First-principles data

Nb₄AlC₂As (space group P-6m2, no. 187); r2SCAN; a 3.230 Å; length of lattice vector c 12.86 Å; theoretical density 7.113 g cm⁻³; average nearest-neighbor distance ⟨dNN⟩ 2.342 Å; shortest interatomic distance d_min 2.193 Å
Ta2CoSi2 (space group C2/m), Mn substituting for Co, 1 in 6; PBEsol; mean density of states in a window of roughly ±0.4 eV centred on EF 0.537 states/eV per atom
La2Pd6Al (space group P-3m1), (10-10) surface, 14.9 Å film; r2SCAN; E_surf 1.34 J/m2
ZrNbSb (space group Pnma, no. 62); PBEsol; bulk modulus K 147 GPa
TiIrCoAl (space group P4mm, no. 99), neutral Ir-site vacancy (V_Ir), 32-atom host supercell, chemical potentials taken from the elemental phases; MACE-MPA-0 (machine-learned potential); defect formation enthalpy ΔHf 1.94 eV
NiAg2Cu5 (space group Pmmm), Li substituting for Cu (next to 2 Ag and 10 Cu), 1 in 20; LDA; mean density of states in a window of roughly ±0.4 eV centred on EF 0.454 states/eV per atom
Fe2B2O5 (space group P-1), Ge substituting for B (site 1 of 2), 1 in 8; r2SCAN; mean density of states in a window of roughly ±0.4 eV centred on EF 0.184 states/eV per atom; spin polarization near the Fermi level -99.99 %; cell spin magnetic moment 33 μ_B; maximum local spin moment 3.687 μ_B
NiCuAl2 (space group Fm-3m); HISS; mean density of states in a window of roughly ±0.2 eV centred on EF 0.165 states/eV per atom; average Fermi velocity 14.17 10⁵ m/s
Cs₆Na₃Ir₃O₂Cl₁₆ (space group P-1, no. 2), widely separated impurity pair; LC-ωPBE (remark: doubtful: it includes the strain energy of another functional's geometry); pair association energy (negative favors association) -0.047 eV
NbIr (space group P4/mmm); AM05; mean density of states in a window of roughly ±0.4 eV centred on EF 0.828 states/eV per atom
Ba2AuCu (space group Fm-3m); HSE12s; calculated band gap 0.00 eV
Zr4TiC5 (space group R-3m), neutral N interstitial, 30-atom cell, from the pure elements; MACE-MPA-0 (machine-learned potential); defect formation enthalpy ΔHf 1.54 eV
CrCu₈ (space group I4/mmm, no. 139); HISS; mean density of states in a window of roughly ±0.2 eV centred on EF 0.204 states/eV per atom; spin polarization near the Fermi level -16.86 %; maximum local spin moment 3.938 μ_B
Ir₂ZnGa (space group Fm-3m, no. 225), neutral Ir-site vacancy (V_Ir), 32-atom host supercell, chemical potentials taken from the elemental phases; PET-OMAD-S (machine-learned potential); defect formation enthalpy ΔHf 0.79 eV
Mg₂RhAu (space group Fm-3m, no. 225), neutral Au-site vacancy (V_Au), 32-atom host supercell; r2SCAN+SOC; mean density of states in a window of roughly ±0.4 eV centred on EF 0.359 states/eV per atom
In₃Ga₄AlSb₈ (space group Pm, no. 6), substitutional Se impurity at the Sb site (Se_Sb) (site 1 of 8), 1 in every 16 substituted; r2SCAN+rVV10; calculated E_LUMO − E_HOMO 0.000 eV
Ta₂Rh (space group I4/mcm, no. 140), (100) surface plane, film 12.5 angstroms in thickness; PET-OMAD-S (machine-learned potential); E_surf 2.61 J/m2
ScIn2AlN4 (space group Amm2), Cd substituting for Sc, 1 in 4; HSE06; calculated maximum gap around the Fermi energy 1.021 eV; calculated E_LUMO − E_HOMO 0.627 eV; cell spin magnetic moment 1 μ_B; maximum local spin moment 0.316 μ_B
monoclinic ferric arsenate, (001) surface plane, film 11.0 angstroms in thickness; PBEsol (remark: not the ground state); maximum local spin moment 3.773 μ_B
PbSnSSe (space group P21/m); r2SCAN; V/N 27.5 Å^3/atom
Al2In2AsSb3 (space group C2); MACE-MPA-0 (machine-learned potential); GH 21.46 GPa; E_VRH 56.02 GPa; maximum zone-centre vibrational frequency of the computational cell 310.5 cm⁻¹; energy of mixing ΔE_mix (reference states: In₄AsSb₃ and Al₄AsSb₃, both in space group I-42m) -0.597 meV per atom; Voigt-Reuss-Hill Poisson ratio ν_VRH 0.305; HV (empirical estimate) 3.241 GPa
InAl₄PSb₄ (space group I-4, no. 82); MACE-MPA-0+D3(BJ) (machine-learned potential); bulk modulus K 59 GPa
Sn₂CN₂O (space group Pccn, no. 56), substitutional Ge impurity at the N site (Ge_N), 1 in every 16 substituted; r2SCAN; cell spin magnetic moment 1 μ_B; maximum local spin moment 0.098 μ_B
In₃Bi₂SbS₆ (space group Cm, no. 8); vdW-DF2 (remark: doubtful: the cell and its end members may not have kept one structure); energy of mixing ΔE_mix (reference states: InBiS₂ and InSbS₂, both in space group R3m) -5.958 meV per atom